Simulation summary

Q: What does r2SCAN+rVV10 give for the reaction Si-H* + Ge(OEt)4 → Si-Ge(OEt)3* + EtOH (ligand exchange on a hydrogen-ended surface) on hydrogen-passivated Si(100)-2×1 surface with one H bonded to each dimer Si atom (periodic cell with a 1.18 nm² cross section)?
A: The length of the new Ge-Si bond in the product is 2.38 Å.